Calculated properties

At the hybrid DFT (HSE06) level, a vacancy–O defect pair (V(Ga)–O(N)) in wurtzite GaN (charge -1, spin 1/2, about C1 symmetry, nucleus: N with 4 Ga at 1.95 to 1.96 Å, 2.98 Å from the atom with the most spin) shows a principal ¹⁴N hyperfine value (smallest in size) of 2.18 MHz, a principal ¹⁴N hyperfine value (middle in size) of 2.19 MHz, a principal ¹⁴N hyperfine value (largest in size) of 8.52 MHz and a core-polarization part of the isotropic ¹⁴N hyperfine coupling of -2.00 MHz.